formula & space group & case & theory & remark & result \\
\hline
HfZrN2 & P-6m2 & (11-20) surface, 9.4 Å film & optB88-vdW & doubtful: it includes the strain energy of another functional's geometry & surface energy per unit area 2.79 J/m² \\
MgZn2F6 & P-31m & (10-10) surface, 4.4 Å film & HSE06 & - & surface energy per unit area 0.71 J/m² \\
FeLa$_2$RuSi$_4$ & Amm2 & - & HSE06 & - & D(E) averaged from about 0.4 eV below to about 0.4 eV above E$_F$ 0.359 states/eV per atom \\
Ru$_2$Si & C2/m & (100) facet, 14.6 Å film & MGGAC & - & electron work function 4.12 eV \\
Mo$_2$S$_3$Se$_3$Ti & Cm & two-dimensional crystal, 1 layer & rMS-RPBEl & doubtful & IP 5.77 eV \\
ordered Mg$_{0.125}$Zn$_{0.875}$S$_{0.625}$Te$_{0.375}$ & Cm & point defect $\mathrm{Al_{Zn}}$ (site 4 of 7), 1 in 14 & LDA & - & theoretical widest DOS gap near the Fermi level E$_F$ 0.875 eV; theoretical energy gap between occupied and unoccupied states 0.000 eV \\
GeMn$_2$ & I4/mmm & - & PBEsol & - & heat of formation -0.05 eV/atom \\
Au$_2$OSr$_4$ & I4/mmm & - & r²SCAN & - & cell volume per atom 28.6 Å³ per atom \\
La2GeBr2 & P-3m1 & Sn substituting for Ge, 1 in 7 & LDA & - & theoretical widest DOS gap near the Fermi level E$_F$ 0.264 eV; theoretical energy gap between occupied and unoccupied states 0.264 eV \\
AsCaPt & Pmc2$_1$ & point defect $\mathrm{Sc_{Ca}}$ (next to 4 As and 6 Pt), 1 in 8 & r2SCAN+rVV10+SOC & doubtful: it includes the strain energy of another functional's geometry & substitution energy 0.10 eV \\
AuCuMgO$_4$ & Imma & point defect $\mathrm{Li_{Mg}}$, 1 in 4 & r2SCAN+D3(BJ)-ATM+SOC & doubtful: it includes the strain energy of another functional's geometry & substitution energy 2.83 eV \\
calcium metavanadate & C2/m & point defect $\mathrm{Ge_{O}}$ (site 3 of 3), 1 in 18 & PBEsol+SOC & doubtful: differences from other cells or methods may come from unequal k-meshes, smearings or other settings & highest spin moment of any atom 0.941 μ_B \\
IrGaGe2 & Cmcm & (010) surface, 12.8 Å film & PBEsol & - & electron work function 4.62 eV \\
BaCaIrGa & R3m & (11-20) surface, 8.6 Å film & SOGGA & doubtful: it includes the strain energy of another functional's geometry & surface energy per unit area 0.71 J/m² \\
rhombohedral barium bismuthate & - & point defect $\mathrm{Mo_{Bi}}$ (site 2 of 2), 1 in 6 & PBEsol & - & D(E) averaged from about 0.4 eV below to about 0.4 eV above E$_F$ 0.126 states/eV per atom \\
D019 Fe$_3$Ge & P6$_3$/mmc & point defect $\mathrm{Mn_{Ge}}$, 1 in 6 & PBEsol+DMFT & - & maximum PM-phase persistent d-shell moment 1.301 μ_B; largest instantaneous d-electron local moment 2.405 μ_B \\
In$_2$MgSr$_8$ & Immm & (001) facet, 16.1 Å film & PET-OMat-S (machine-learned potential) & - & surface energy per unit area 0.40 J/m² \\
Cu3Sn & P63/mmc & Be substituting for Sn, 1 in 6 & HSE12s & - & D(E) averaged from about 0.4 eV below to about 0.4 eV above E$_F$ 0.226 states/eV per atom \\
KCd$_{2}$Zn$_{2}$As$_{3}$ & R$\bar{3}$m, rhombohedral & (11$\bar{2}$0) slab, film thickness 4.2 Å & PBEsol & - & E$_{vac}$ − E$_{CBM}$ 2.87 eV \\
ordered Hf$_{0.5}$Zr$_{0.25}$Ti$_{0.25}$S$_2$ & P3m1 & - & PBEsol+DMFT & - & maximum PM-phase persistent d-shell moment 0.000 μ_B; largest instantaneous d-electron local moment 1.381 μ_B \\
Mo$_2$Nb$_4$W$_3$ & P$\bar{3}$m1 & (10$\bar{1}$0) facet, 11.7 Å film & PBEsol & - & theoretical VBM–CBM gap 0.00 eV \\
Cs2NaLuAt6 & Fm-3m & neutral At vacancy, 30-atom cell, from the pure elements & PBEsol & - & formation energy 2.90 eV \\
ordered Sn$_{0.2}$Ge$_{0.6}$Si$_{0.2}$ & P1 & point defect $\mathrm{Vac_{Ge}}^{0}$ (next to 1 Si and 3 Sn), 30-atom cell, from the pure elements & HSE06 & doubtful: it includes the strain energy of another functional's geometry & formation energy 1.66 eV \\
C$_6$Cr$_{23}$ & Fm$\bar{3}$m & point defect $\mathrm{Si_{C}}$, 1 in 6 & PBEsol & - & D(E) averaged from about 0.4 eV below to about 0.4 eV above E$_F$ 0.891 states/eV per atom \\